Simulation summary

compound  space group  case  method  result
ordered Ta0.75Nb0.25Zn  I4mm  -  hybrid DFT (HSE06)  incompressibility 123 GPa
h-WO3  P6/mmm  substitutional Mn impurity at the W site (Mn(W)), 1-in-6 replacement  mTASK  total spin magnetic moment of the cell 1 μB; largest local spin magnetic moment μ_spin 3.080 μB